DFT results

At the r2SCAN level, Y₈Zn₂Ga (C2/m) shows a ρλ along the worst axis of 47.0 ×10⁻¹⁶ Ω m² and a degree of spin polarization of the current of 8 %.
At the r2SCAN+rVV10 shifted to the HSE06 gap level, Ag2ICl (I-42d) shows a real part of the refractive index at 589 nm with the electric field perpendicular to c of 2.13 and a RI at 589 nm (along c) of 2.16.
At the r2SCAN level, YPt₈P₂ (C2/m) shows a modulus of rigidity of 53.8 GPa, an E-modulus of 148 GPa, a lateral contraction ratio ν of 0.37, a calculated density of 15.9 g/cc, a K of 197 GPa and a universal elastic anisotropy index of 0.30.
According to r2SCAN+rVV10 shifted to the HSE06 gap, manganese phosphorus trisulfide (C2/m) has a zero-frequency electronic refractive index of 2.44, an ε_inf of 5.94, a refractive index at a wavelength of 589 nm of 2.56, a birefringence Δn at long wavelengths of 0.309, a birefringence at 589 nm of 0.368 and an Abbe coefficient of 14.
According to r2SCAN shifted to the HSE06 gap, PbY₂O₅ (Pbam) has a calculated absorption threshold measured from the band-gap energy of 0.23 eV, a photon energy at which the direct absorption coefficient reaches 10 μm⁻¹ of 4.03 eV, an absorption coefficient at 589 nm from direct transitions of 0.00 per μm and an ideal PCE at 0.5 μm absorber thickness (direct transitions only) of 8.2 %.
At the r2SCAN+U level, FeOF (P21) shows a magnetic moment of 0.00 μB per atom.
According to r2SCAN, Ba3Pd4P4 (C2/m) has a spectral position of the reflectivity minimum of 500 nm and a reflectance at the local minimum of the reflection spectrum of 27 %.
According to r2SCAN + SOC, InAlF4 (P4/mmm) has a band gap E_g including spin-orbit coupling (r2SCAN) of 3.48 eV.
At the r2SCAN+rVV10 level, PaI₄Cl (I4/m) shows a ΔE(VB1–VB2) of 0.36 eV.
At the r2SCAN level, the 237Np Mössbauer spectrum of NpAsSe (P2₁/m) shows an isomer shift at Np nuclei (NpAl₂ standard) of 23 mm/s.
At the r2SCAN+rVV10 level, CaRhBi₂ (Cmcm) shows an absorptive part ε_2 of the interband dielectric function averaged from 800 to 2500 nm of 31.
According to r2SCAN+rVV10, Sr₃SnBi₃ (Pnma) has a tin 5s occupation number per atom of 1.6, an occupied Sn 5s band centre relative to E_F of -7.59 eV, a tin 5p occupation number per atom of 2.6, a bismuth 6s occupation number per atom of 1.8, an occupied Bi 6s band centre relative to E_F of -10.95 eV and a bismuth 6p occupation number per atom of 4.3.